1. ZrHf5 (11-20) surface (space group P-6m2), 9.5 Å film: PET-MAD-S 1.6 (machine-learned potential) surface energy γ 2.05 J/m2
2. CoFeBaAs2 (space group I-4m2): MACE-MPA-0 (machine-learned potential) (remark: without LO-TO splitting) highest optical phonon frequency at Γ 266 cm^-1
3. Li2ScInO4 (space group I-4m2), (100) surface, 10.6 Å film: DFT (PBEsol) ⟨d_NN⟩ 2.100 Å, film thickness measured between the outermost atomic centers 8.847 Å, min. internuclear distance 2.010 Å
4. CrHf2CN2 (space group I4mm): DFT (PBE) magnetic moment per atom 0.44 Bohr magnetons per atom
5. HfS2 (space group P63mc), sheet, 1 layer: r²SCAN+rVV10 ionization potential 6.67 eV
6. Ta2NbTe6 (space group C2/m): PET-MAD-S 1.6 (machine-learned potential) Hill-averaged shear modulus G_H 15.40 GPa, polycrystalline Young's modulus (Hill) 38.26 GPa
7. Cd3SSeTe (11-20) surface (space group P3m1), 6.5 Å film: revPBE (remark: doubtful: it includes the strain energy of another functional's geometry) surface energy γ 0.20 J/m2
8. anatase-type SnO2 (space group I41/amd), (001) surface, 5.2 Å film: hybrid DFT (HSE06) (remark: doubtful: the step to a band edge, which was taken from another method's bands, may not hold here) theoretical band gap 0.82 eV; vs measured: bulk SnO2 (tetragonal, P42/mnm): band gap 3.6 eV